crystal, space group, system, method, remark, result
GaP, -, "As_Ga defect, charge state +2, free-carrier scattering neglected", HSE06 (partly with r²SCAN force constants) + T-matrix and Boltzmann transport, the same calculation in r2SCAN missed its lab check on dopants that give free carriers; the defect's scattering is probably a little low, κ_L at 300 K with 1 × 10¹⁷ defects/cm³ 114 W m-1 K-1; 300 K lattice thermal conductivity at a defect density of 1E18 cm-3 113 W m-1 K-1; phonon thermal conductivity at 300 K and a defect density of 1 × 10¹⁹ cm⁻³ 110 W m-1 K-1; lattice thermal conductivity (LTC) with 1 × 10^20 defects/cm^3 at T = 300 K 87.1 W m-1 K-1; phonon heat conductivity for 1 × 10²¹ defects per cubic centimeter at 300 K 44.3 W m-1 K-1
4H-SiC, P63mc, "Cr_C defect, polytype 4H, k site, q = +1, 3 unpaired e⁻, off-site Cr_i-V_C-like configuration, carrier scattering excluded, N_def = 1E20/cm³, directional avg.", PBEsol (partly with r²SCAN force constants) + T-matrix and Boltzmann transport, "the same calculation in r2SCAN missed its lab check on dopants that give free carriers; leaves out scattering by the defect's spin or reorientation; from a small supercell, whose images affect the defect strongly", "κ_L (300 K, defect mass perturbation only) 241 W m-1 K-1"
alpha-Al2O3, R-3c, "P on Al's site, charge +2, no free-carrier scattering, 1e20 defects/cm³, averaged over directions", r²SCAN + T-matrix and Boltzmann transport, this method missed its lab check on dopants that give free carriers; the defect's scattering is probably a little low, phonon thermal conductivity at 300 K with defect-induced force-constant changes but no mass difference 35.3 W m-1 K-1
MgO, -, "Zn_i defect, 1×10²⁰ cm⁻³ of defects in the +2 charge state, neglecting phonon-carrier scattering", HSE06 (partly with r²SCAN force constants) + T-matrix and Boltzmann transport, the same calculation in r2SCAN missed its lab check on dopants that give free carriers; the defect's scattering is probably a little low, "lattice thermal conductivity (T = 300 K, boundary mean free path Λ_b = 20 nm) 13.8 W m-1 K-1; lattice thermal conductivity (T = 300 K, boundary mean free path Λ_b = 100 nm) 19.7 W m-1 K-1; lattice thermal conductivity (T = 300 K, boundary mean free path Λ_b = 1000 nm) 24.7 W m-1 K-1"
zinc-blende GeSi, F-43m, "Se on Ge's site, ordered model, charge +1, 1 unpaired electron, no free-carrier scattering", r²SCAN + T-matrix and Boltzmann transport, "this method missed its lab check on dopants that give free carriers; leaves out scattering by the defect's spin or reorientation; the real, disordered material conducts heat much less well", κ_L at 300 K with 1 × 10¹⁷ defects/cm³ 127 W m-1 K-1; 300 K lattice thermal conductivity at a defect density of 1E18 cm-3 118 W m-1 K-1; phonon thermal conductivity at 300 K and a defect density of 1 × 10¹⁹ cm⁻³ 85.6 W m-1 K-1; lattice thermal conductivity (LTC) with 1 × 10^20 defects/cm^3 at T = 300 K 39.2 W m-1 K-1; phonon heat conductivity for 1 × 10²¹ defects per cubic centimeter at 300 K 13.1 W m-1 K-1
β-Si3N4, P63/m, "Er_Si defect, charge state -1, free-carrier scattering neglected, defect concentration 1 × 10²⁰ cm⁻³, directionally averaged", HSE06 (partly with r²SCAN force constants) + T-matrix and Boltzmann transport, the same calculation in r2SCAN missed its lab check on dopants that give free carriers; this method makes the pure crystal's conductivity far too high, "κ_L (300 K, defect mass perturbation only) 71.1 W m-1 K-1"
zinc-blende GaAs, F-43m, "interstitial Fe, charge +1, 3 unpaired electrons, no free-carrier scattering, 1e20 defects/cm³", PBEsol (partly with r²SCAN force constants) + T-matrix and Boltzmann transport, "the same calculation in r2SCAN missed its lab check on dopants that give free carriers; the defect's scattering is probably a little low; leaves out scattering by the defect's spin or reorientation; rough, as an atom is too loosely held to be harmonic; sensitive to a small gap between the defect's levels", "lattice thermal conductivity (T = 300 K, boundary mean free path Λ_b = 20 nm) 4.86 W m-1 K-1; lattice thermal conductivity (T = 300 K, boundary mean free path Λ_b = 100 nm) 8.90 W m-1 K-1; lattice thermal conductivity (T = 300 K, boundary mean free path Λ_b = 1000 nm) 13.3 W m-1 K-1"
GaN, -, "F_N defect, 1×10²⁰ cm⁻³ of defects in the +2 charge state, neglecting phonon-carrier scattering", r²SCAN + T-matrix and Boltzmann transport, this method missed its lab check on dopants that give free carriers; the defect's scattering is probably a little low, in-plane (⊥ c) lattice thermal conductivity at 300 K 120 W m-1 K-1; c-axis lattice thermal conductivity κ_L at 300 K 113 W m-1 K-1
β-Ga2O3, C2/m, "As_O defect, threefold-coordinated O site with two tetrahedral Ga neighbors, +1 charge state, free-carrier scattering neglected, defect concentration 1×10²⁰ cm⁻³, lattice parameters b < c < a", r²SCAN + T-matrix and Boltzmann transport, this method missed its lab check on dopants that give free carriers; the defect's scattering is probably a little low, lattice thermal conductivity κ_lat in the [100] direction at 300 K 11.0 W m-1 K-1; phonon thermal conductivity in the b direction at 300 K 16.8 W m-1 K-1; lattice contribution to the thermal conductivity normal to both the a and b axes at 300 K 14.2 W m-1 K-1
Si, -, "N_Si defect, q = 0, 1 unpaired e⁻, off-site N", HSE06 (partly with r²SCAN force constants) + T-matrix and Boltzmann transport, "the same calculation in r2SCAN missed its lab check; leaves out scattering by the defect's spin or reorientation; from a small supercell, whose images affect the defect strongly", κ_L at 300 K with 1 × 10¹⁷ defects/cm³ 174 W m-1 K-1; 300 K lattice thermal conductivity at a defect density of 1E18 cm-3 171 W m-1 K-1; phonon thermal conductivity at 300 K and a defect density of 1 × 10¹⁹ cm⁻³ 152 W m-1 K-1; lattice thermal conductivity (LTC) with 1 × 10^20 defects/cm^3 at T = 300 K 92.7 W m-1 K-1; phonon heat conductivity for 1 × 10²¹ defects per cubic centimeter at 300 K 37.2 W m-1 K-1
cubic diamond (C), -, "Nb_C defect, charge state +1, off-center Nb, free-carrier scattering neglected, defect concentration 1×10²⁰ cm⁻³", HSE06 (partly with r²SCAN force constants) + T-matrix and Boltzmann transport, "the same calculation in r2SCAN missed its lab check on dopants that give free carriers; from a small supercell, whose images affect the defect strongly", "κ_L (300 K, defect mass perturbation only) 606 W m-1 K-1; phonon thermal conductivity at 300 K with defect-induced force-constant changes but no mass difference 862 W m-1 K-1"
wurtzite BeO, P63mc, "N_O defect, neutral defect, S = 1/2, concentration 1 × 10²⁰ cm⁻³, directionally averaged", HSE06 (partly with r²SCAN force constants) + T-matrix and Boltzmann transport, the same calculation in r2SCAN missed its lab check; leaves out scattering by the defect's spin or reorientation, "κ_L (300 K, defect mass perturbation only) 377 W m-1 K-1; phonon thermal conductivity at 300 K with defect-induced force-constant changes but no mass difference 219 W m-1 K-1"